Simulation summary

## amorphous SiO2 with 4.1 OH per nm², (cyclopentadienyl)tris(dimethylamido)hafnium adsorbed on a full inhibitor layer of acetic acid (bound by AcOH + OH* → C2H3O2* + H2O; 3.4 per nm²), 1.45 nm² cell, gas at 10 Pa
transition-state theory on optB88-vdW//r2SCAN+rVV10 results
remark: not checked against measurements; one patch of a glass that a learned potential made; the slab has a lower form; with estimated vibrations
log10 of the equilibrium fractional coverage by the intact molecule at 250 °C, ignoring reactions: -6.3

## amorphous InGaZnO4 of low density (5.24 g/cm³), In atom (neighbours O at 2.12, 2.14, 2.16, 2.18, 2.26 and 2.42 Å; nearest metal In at 3.16 Å; 4.45 Å from the defect) at an O vacancy (charge +1; the missing O was bonded to 1 In, 1 Ga and 1 Zn; nearest metals In at 1.8 Å, Zn at 2.1 Å, Ga at 2.8 Å, In at 3.0 Å and Ga at 3.3 Å)
LAK on r2SCAN geometries results
remark: not checked against measurements; a learned potential made the glass; the isotropic part lacks core polarization; this form is never the stable one in HSE06
isotropic ¹¹⁵In HFCC: 66.2 MHz
smallest-magnitude principal value of the ¹¹⁵In hyperfine tensor: 65.1 MHz
middle eigenvalue of the In-115 hyperfine matrix (ordered by magnitude): 65.7 MHz
¹¹⁵In A-tensor principal value (largest by absolute value): 67.6 MHz

## bare Cu(111) vs. monoclinic ZrO2(-111) hydroxylated to 4.5 nm⁻² bridging OH, initial uptake of HfCl4 after the inhibitor acetylacetone (enol) (100 Pa; a full layer wherever it stays), P_prec = 10 Pa
transition-state theory on r2SCAN+rVV10 (no better than guessing on published processes) results
remark: this method missed its lab check on sticking probabilities; first steps on ideal surfaces, not a film's selectivity; this approach missed its lab check on selectivity; uptake on Cu(111) may be too high; uptake on ZrO2 is rough
log10 of the ratio of the uptake rate on Cu(111) to that on ZrO2 at 150 °C: 5.6
log10 of the ratio of the uptake rate on Cu(111) to that on ZrO2 at 250 °C: 5.3
log10 of the ratio of the uptake rate on Cu(111) to that on ZrO2 at 350 °C: 5.1

## gas-phase reaction Si2H6 + HF → SiH2(SiH3)F + H2
CCSD(T)//PBE0-D3(BJ) results
ΔrH(298 K): -103.6 kJ/mol

## the transition state of the gas-phase reaction Al(CH3CH(CH3)O)(CH3)2 + Si(OCH3)(OSiH3)3 → Al(OSi(OSiH3)3)(CH3CH(CH3)O)(CH3) + C2H6, singlet path; second reactant: a molecular model of a methoxy group; surface modeled: silica
ωB97X-D3(BJ) results
carbon–carbon separation in the developing bond: 2.42 Å
forming C···C Mayer bond order: 0.37

## reaction Cu(hfac)2* → Cu(hfac)* + hfac* on Cu(111), hfac: hexafluoroacetylacetonate
r2SCAN+rVV10//rev-vdW-DF2 results
remark: this method puts whole depositions too far uphill
surface reaction energy ΔE, each adsorbate in its own cell: -0.01 eV

## [W(OH)5(H2O)]⁻(aq), distorted octahedral, triplet
B3LYP-D4/C-PCM with no outer waters results
O–H bond length for the most positively charged H: 0.972 Å
zero-point energy: 231.5 kJ/mol
number of atoms coordinated to W: 6

## gas-phase dissociative electron attachment e⁻ + Zr(NMe2)2(OH) → Zr(NMe2)(OH) + NMe2⁻
r2SCAN-D4//ωB97X-D3(BJ) results
remark: not checked against measurements; a ground state's spin is unsure
thermodynamic threshold (T = 0 K): 3.44 eV